{"formula": "rutile GeO2 (P42/mnm) with Ti on 6.25% of the Ge sites (2.2×10²¹ cm⁻³)", "case": "periodic array of neutral dopants, at the undoped r2SCAN lattice, no spin-orbit coupling", "xc": "LAK on r2SCAN geometries", "remark": "the same calculation in HSE06 missed its lab check; other states lie between the host-like edges", "computed change in the band gap on doping (between the host-like band edges) [eV]": 0.291}